Computed values

[r²SCAN-L] SrCa2Al (P4mm): electronic density of states near the Fermi level (within about 0.2 eV) = 0.800 states/eV per atom, Fermi velocity averaged over the Fermi surface = 3.880 10⁵ m/s
[r2SCAN] Sr2MgRhO6 (R-3), point defect Cl_O, substitution level 1/18 (remark: not the ground state): unit-cell edge length a = 5.631 Å, cell parameter along the c axis = 13.79 Å, average of the 2 shortest interatomic distances from the doping site = 2.402 Å, atomic volume change ΔΩ/Ω0 = 4.050 %